{"formula": "bare α-Al2O3(0001)", "case": "recoil ejection of Al from the surface, Al on top of the slab, bound to the surface by 3 Al-O bonds, kicked 50° off the outward normal along a random unobstructed azimuth, 1.37 nm² lateral cell, 0 K", "xc": "RPBE on r2SCAN geometries", "remark": "not checked against measurements", "frozen-geometry removal energy E_rem of neutral Al [eV]": 13.05}